Computed values

Na2MnCl4 (Pbam)
functional: r2SCAN
ρ: 2.56 g cm⁻³
ΔE vs. competing phases: 7 meV/atom
cohesive energy: 3.40 eV per atom
lab value: density 2.53 g/cm³ (Sr2PbO4 type, single crystal, flotation in toluene)

Mg6GeO8 (Fm-3m)
functional: r2SCAN
ρ: 3.90 g cm⁻³
ΔE vs. competing phases: 11 meV/atom
cohesive energy: 5.23 eV per atom

Pd2NiCa2 (Cmce)
functional: r2SCAN
ρ: 5.82 g cm⁻³
ΔE vs. competing phases: 28 meV/atom
cohesive energy: 3.91 eV per atom
total density of states (TDOS) at E_F: 0.38 per eV per atom

ZnSc3C (Imma)
functional: r2SCAN
ρ: 3.94 g cm⁻³
ΔE vs. competing phases: -17 meV/atom
cohesive energy: 4.76 eV per atom
total density of states (TDOS) at E_F: 0.85 per eV per atom

moganite (SiO2) (C2/c)
functional: r2SCAN+rVV10
ρ: 2.74 g cm⁻³
ΔE vs. competing phases: -454 meV/atom
cohesive energy: 6.53 eV per atom
lab value: SiO2 (crystalline silica): density 2.66 g/cm³; SiO2 (phase not stated): cohesive energy 6.43 eV per atom (heats of formation)

GeS2 (P42/nmc)
functional: r2SCAN+rVV10
ρ: 3.42 g cm⁻³
ΔE vs. competing phases: 26 meV/atom
cohesive energy: 3.78 eV per atom
lab value: GeS2 (phase not stated): density 3.01 g/cm³, cohesive energy 3.63 eV per atom (heats of formation)

Ag2MgSiS4 (Pc)
functional: r2SCAN+rVV10
ρ: 3.84 g cm⁻³
ΔE vs. competing phases: 16 meV/atom
cohesive energy: 3.94 eV per atom

CuV2P3O12 (C2)
functional: r2SCAN+U
ρ: 3.39 g cm⁻³
ΔE vs. competing phases: 23 meV/atom

CuV2 (Immm)
functional: r2SCAN
ρ: 6.95 g cm⁻³
ΔE vs. competing phases: 141 meV/atom
cohesive energy: 4.27 eV per atom
total density of states (TDOS) at E_F: 0.69 per eV per atom

Ba3P2O8 (R-3m)
functional: r2SCAN
ρ: 5.22 g cm⁻³
ΔE vs. competing phases: -144 meV/atom
cohesive energy: 5.89 eV per atom
lab value: density 5.25 g/cm³

HoNiO3 (Pnma)
functional: r2SCAN
ρ: 8.70 g cm⁻³
ΔE vs. competing phases: -62 meV/atom

In2MgN2 (R-3m)
functional: r2SCAN
ρ: 6.45 g cm⁻³
ΔE vs. competing phases: 14 meV/atom
cohesive energy: 3.56 eV per atom

Be2CdHgS4 (I-42m)
functional: r2SCAN+rVV10
ρ: 4.97 g cm⁻³
ΔE vs. competing phases: 93 meV/atom
cohesive energy: 3.55 eV per atom

Ruddlesden-Popper Fe2Sr3O6 (I4/mmm)
functional: r2SCAN+U
ρ: 5.14 g cm⁻³

CuAu-I-type GaSb0.5As0.5
functional: r2SCAN+rVV10
ρ: 5.49 g cm⁻³
ΔE vs. competing phases: 35 meV/atom
cohesive energy: 3.27 eV per atom

Ca4SiAs (I4mm)
functional: r2SCAN+rVV10
ρ: 2.67 g cm⁻³
ΔE vs. competing phases: 102 meV/atom
cohesive energy: 3.56 eV per atom
total density of states (TDOS) at E_F: 0.16 per eV per atom